Calculated properties

## gaseous Fe(CO)4(N2), name: tetracarbonyl(dinitrogen)iron
ωB97M-V//ωB97X-D3(BJ) results
Fe 3d character of the excess-electron orbital in the fragmented anion: 51 %
C 2p character of the excess-electron orbital in the fragmented anion: 26 %
O 2p character of the excess-electron orbital in the fragmented anion: 17 %
r.m.s. radius of the captured electron's orbital in the anion after dissociation: 1.6 Å